DFT results

Formula	Symmetry	System	Theory	Remark	Result
CaLa2Se4	I-42d	at T = 300 K	r²SCAN+rVV10	-	κ_lat 1.5 W m⁻¹ K⁻¹; isotope-pure lattice thermal conductivity (LTC) 1.5 W m⁻¹ K⁻¹; phonon thermal conductivity κph in grains of size 100 nm 1.3 W m⁻¹ K⁻¹; lattice thermal diffusivity αL 0.98 mm²/s; ρc_v 1.53 MJ/(m³ K); heat-capacity-weighted anharmonic linewidth-to-frequency ratio in percent 1.7
AsCdPSn	R3m	at T = 300 K	r²SCAN+rVV10	metallic, and in good metals electrons carry most of the heat; the lattice part leaves out scattering by electrons, so may be too high	lattice thermal conductivity (κl) along [100] 12 W m⁻¹ K⁻¹; b-axis lattice thermal conductivity 12 W m⁻¹ K⁻¹; κL,c 6.9 W m⁻¹ K⁻¹